Calculated properties

compound; space group; system; method; remark; result
In4Se3S; C2/m; sheet, 2 layers; PBE+D3(BJ); -; "mean distance to the nearest neighbour 2.609 Å; height between the outermost atoms 13.87 Å; mean spacing of the layers 8.399 Å"
C1 Cr1 N1 Zr1; P3m1, No. 156; (112̄0) surface plane, 9.1 Å thick film; PBEsol; -; "mean distance to the nearest neighbour 1.939 Å; distance between the film's outermost nuclei 7.799 Å; shortest distance between two atoms 1.816 Å"
Fe5CoNi4; P2/m; (110) surface, 8.5 Å film; PBEsol; -; "mean distance to the nearest neighbour 2.408 Å; distance between the film's outermost nuclei 7.862 Å; shortest distance between two atoms 2.382 Å"
cadmium dichloride; R3̄m, No. 166; sheet, 3L; PBE+D3(BJ); -; "mean distance to the nearest neighbour 2.656 Å; height between the outermost atoms 14.69 Å; mean spacing of the layers 5.888 Å"
S3 Se1 V1 W1; -; sheet; PBEsol; -; "mean distance to the nearest neighbour 2.372 Å; height between the outermost atoms 3.179 Å; lattice constant a 3.178 Å; lattice constant b 5.509 Å; mean distance from S to its 3 nearest neighbours 2.358 Å; mean distance from Se to its 3 nearest neighbours 2.509 Å"
rock-salt ZrN; Fm-3m; (110) surface, 8.0 Å film; PBEsol; -; "mean distance to the nearest neighbour 2.177 Å; distance between the film's outermost nuclei 6.269 Å; shortest distance between two atoms 2.147 Å"
GaScN2; R3m; (11-20) surface, 6.6 Å film; PBEsol; -; "mean distance to the nearest neighbour 1.932 Å; distance between the film's outermost nuclei 5.150 Å; shortest distance between two atoms 1.859 Å"
In2Sn; -; (001) film, about 7 Å thick ({110} on the underlying tetragonal axes), with Ga for the outermost In; PBEsol; -; "mean distance to the nearest neighbour 3.037 Å; height between the outermost atoms 4.234 Å; distance from a replaced site to the nearest atom of the rest of the film 3.037 Å"
Ag1 Mg3; P6₃/mmc, No. 194; (0001) surface plane, 9.7 Å thick film; PBEsol; -; "mean distance to the nearest neighbour 2.929 Å; distance between the film's outermost nuclei 7.506 Å; shortest distance between two atoms 2.852 Å"
half-Heusler LiMgAs; -; (1 1 0) surface plane, 8.8 Å thick film; r²SCAN; -; "mean distance to the nearest neighbour 2.603 Å; shortest distance between two atoms 2.557 Å"
β-manganese(IV) oxide; -; (1 0 0) surface plane, 4.5 Å thick film; PBE; not the ground state; "mean distance to the nearest neighbour 1.820 Å; distance between the film's outermost nuclei 3.941 Å; shortest distance between two atoms 1.820 Å"
Ag3 Sb1; Pmmn, No. 59; (1 0 0) surface plane, 4.8 Å thick film; PBEsol; -; "mean distance to the nearest neighbour 2.903 Å; distance between the film's outermost nuclei 2.438 Å; shortest distance between two atoms 2.880 Å"
C1 N3 Ta2 W2; Imm2, No. 44; (1 0 0) surface plane, 7.3 Å thick film; r²SCAN; -; "mean distance to the nearest neighbour 2.122 Å; distance between the film's outermost nuclei 5.682 Å; shortest distance between two atoms 2.017 Å"
N2 Sc1 Y1; P4/mmm, No. 123; (1 1 0) surface plane, 21.3 Å thick film; PBE; -; "mean distance to the nearest neighbour 2.300 Å; distance between the film's outermost nuclei 19.04 Å; shortest distance between two atoms 2.141 Å"
titanium monosilicide; -; (010) film, ca. 8 Å thick, outermost titanium exchanged for tungsten; PBEsol; -; "mean distance to the nearest neighbour 2.618 Å; height between the outermost atoms 6.261 Å; distance from a replaced site to the nearest atom of the rest of the film 2.616 Å"
α-molybdenum digermanide; -; (1 0 0) surface plane, 12.6 Å thick film; PBEsol; -; "mean distance to the nearest neighbour 2.574 Å; distance between the film's outermost nuclei 11.62 Å; shortest distance between two atoms 2.535 Å"
D022 niobium trialuminide; -; (1 0 0) surface plane, 5.7 Å thick film; PBEsol; -; "mean distance to the nearest neighbour 2.696 Å; distance between the film's outermost nuclei 3.867 Å; shortest distance between two atoms 2.668 Å"
alpha-cristobalite germanium(IV) oxide; P4₁2₁2, No. 92; (0 0 1) surface plane, 5.4 Å thick film; PBEsol; -; "mean distance to the nearest neighbour 1.701 Å; distance between the film's outermost nuclei 4.994 Å; shortest distance between two atoms 1.630 Å"
ZrGa2-type TiAl₂; -; (0 1 0) surface plane, 12.2 Å thick film; PBE; -; "mean distance to the nearest neighbour 2.729 Å; distance between the film's outermost nuclei 10.33 Å; shortest distance between two atoms 2.683 Å"
Br1 Cl1 Ti1; P4/nmm, No. 129; (1 0 0) surface plane, 11.5 Å thick film; PBE; -; "mean distance to the nearest neighbour 2.606 Å; distance between the film's outermost nuclei 10.82 Å; shortest distance between two atoms 2.441 Å"
Ce1 La1 Te6; Amm2, No. 38; sheet, 2L; PBE+D3(BJ); -; "mean distance to the nearest neighbour 3.164 Å; height between the outermost atoms 21.89 Å; mean spacing of the layers 12.70 Å"
CrMnP2S6; C2; sheet, 1 layer; rev-vdW-DF2; -; "mean distance to the nearest neighbour 2.150 Å; height between the outermost atoms 3.089 Å; lattice constant a 5.893 Å"
wurtzite cadmium(II) telluride; -; (101̄0) surface plane, 16.2 Å thick film; PBE; -; "mean distance to the nearest neighbour 2.828 Å; distance between the film's outermost nuclei 14.03 Å; shortest distance between two atoms 2.743 Å"
yttrium orthoniobate; P2₁, No. 4; (1 0 0) surface plane, 10.2 Å thick film; PBEsol; -; "mean distance to the nearest neighbour 1.979 Å; distance between the film's outermost nuclei 9.566 Å; shortest distance between two atoms 1.803 Å"
O4 Si1 Sn1; Pmn2₁, No. 31; (1 0 0) surface plane, 4.5 Å thick film; PBE; doubtful: the cell's symmetry or starting geometry may have kept it from a lower structure; "mean distance to the nearest neighbour 1.743 Å; distance between the film's outermost nuclei 4.718 Å; shortest distance between two atoms 1.549 Å"
Co1 Fe1; -; (110) film, ca. 10 Å thick, outermost iron exchanged for platinum; PBEsol; -; "mean distance to the nearest neighbour 2.395 Å; height between the outermost atoms 8.314 Å; distance from a replaced site to the nearest atom of the rest of the film 2.441 Å"
rutile CrO2; P42/mnm; (100) surface, 6.6 Å film; PBEsol; -; "mean distance to the nearest neighbour 1.821 Å; distance between the film's outermost nuclei 6.156 Å; shortest distance between two atoms 1.781 Å"
Co1 Cu3; P4/mmm, No. 123; (1 1 0) surface plane, 3.5 Å thick film; PBEsol; -; "mean distance to the nearest neighbour 2.390 Å; distance between the film's outermost nuclei 1.747 Å; shortest distance between two atoms 2.224 Å"
Cd3 Nb1; Pm3̄m, No. 221; (1 1 1) surface plane, 7.3 Å thick film; PBEsol; -; "mean distance to the nearest neighbour 2.944 Å; distance between the film's outermost nuclei 5.043 Å; shortest distance between two atoms 2.889 Å"
F6 Ge1 K1 Na1; F4̄3m, No. 216; (1 1 0) surface plane, 5.9 Å thick film; PBE; -; "mean distance to the nearest neighbour 1.966 Å; distance between the film's outermost nuclei 5.286 Å; shortest distance between two atoms 1.793 Å"
B5 La1 P1; P4mm, No. 99; (1 1 0) surface plane, 5.9 Å thick film; PBE; -; "mean distance to the nearest neighbour 1.847 Å; distance between the film's outermost nuclei 4.336 Å; shortest distance between two atoms 1.595 Å"
Mg2ZnO3; C2/m; (001) surface, 17.0 Å film; PBEsol; -; "mean distance to the nearest neighbour 2.060 Å; distance between the film's outermost nuclei 16.03 Å; shortest distance between two atoms 1.957 Å"